Calculated properties

Compound & Symmetry & Case & Theory & Remark & Result \\
\hline
Zr3Pt2PdZn3 & P-62m & (10-10) surface, 18.6 Å film & HSE06 & doubtful: it includes the strain energy of another functional's geometry & surface energy γ 2.1 J m-2 \\
Hf4SeS & P-6m2 & Cl substituting for S, 1 in 4 & r2SCAN & - & length of lattice vector a 3.397 Å; cell length c 12.09 Å; mean distance between the dopant and its 6 nearest neighbours 2.707 Å; atomic volume change ΔΩ/Ω0 0.081 % \\